Computed values

* bixbyite In2O3 [Ia-3], Fe_In, charge +1, spin 2, on the In site with 6 O at a mean 2.19 Å, about C2 symmetry, nucleus: In with 6 O at 2.17 to 2.21 Å, 3.36 Å from the atom with the most spin, mean of 2 alike: PBEsol on HSE06 geometries (remark: the isotropic part lacks core polarization) isotropic part of the ¹¹⁵In hyperfine interaction 6.62 MHz, anisotropic ¹¹⁵In hyperfine interaction constant b (A∥ = a + 2b) 0.61 MHz
* InGaZnO4 [P2/m], F_i, Ga and Zn ordered in rows, charge 0, spin 1/2, about Cs symmetry, nucleus: In with 6 O at 2.16 to 2.25 Å, 5.15 Å from the atom with the most spin: PBEsol on HSE06 geometries (remark: the isotropic part lacks core polarization) isotropic part of the ¹¹⁵In hyperfine interaction -9.37 MHz, anisotropic ¹¹⁵In hyperfine interaction constant b (A∥ = a + 2b) 0.13 MHz